Calculated properties

Sn7Mg12Ba2(11-20) slab in P-3, No. 147, outermost layer Mg, subsurface Sn, from the bulk band edges
functional: r²SCAN
electron affinity: 3.4 eV

PbAlO4B(001) slab in Pnma, No. 62, outermost layer O, subsurface Pb, B, 2 O, O and 2 Al, from the bulk band edges
functional: HSE
electron affinity: 3.6 eV

ordered Mg0.4Cd0.2Zn0.4Te(001) slab in I-4m2, No. 119, outermost layer a half-occupied layer of Cd, subsurface Te, from the bulk band edges
functional: r²SCAN+rVV10
electron affinity: 3.4 eV

Ni2P2O7(110) slab in C2/m, No. 12, outermost layer 2 O, subsurface Ni, from the bulk band edges
functional: HSE
electron affinity: 3.2 eV

TaTi3O8(001) slab in P2, No. 3, outermost layer 2 O, subsurface Ti, Ti, 2 O, 2 O and Ti, from the bulk band edges
functional: r²SCAN
electron affinity: 4.2 eV

SnAg8Se6(110) slab in Pmn21, No. 31, outermost layer Se, subsurface Ag, Ag and Ag, from the bulk band edges
functional: HSE
electron affinity: 5.0 eV

beta-HfMo2O8 in C2/c, (001) surface, ending in O over O and O, from the bulk band edges
functional: r²SCAN
electron affinity: 5.1 eV

BeMgS2(101) slab in I-42d, No. 122, outermost layer a half-occupied layer of S, subsurface Mg, from the bulk band edges
functional: HSE
electron affinity: 2.8 eV

CuC2S2O6F6 in P-1, (001) surface, ending in 2 F over F, from the bulk band edges
functional: r²SCAN+rVV10
electron affinity: 5.7 eV

Cr3NaO8(001) slab in C2/m, No. 12, outermost layer a half-occupied layer of Na, subsurface O, from the bulk band edges
functional: r²SCAN+U
electron affinity: 4.0 eV

BeP2(111) slab in P41212, No. 92, outermost layer a half-occupied layer of Be, subsurface BeP, from the bulk band edges
functional: HSE
electron affinity: 3.9 eV

ordered Mg0.5Zn0.5Se(100) slab in P-4m2, No. 115, outermost layer MgSe, subsurface ZnSe, from the bulk band edges
functional: HSE
electron affinity: 3.4 eV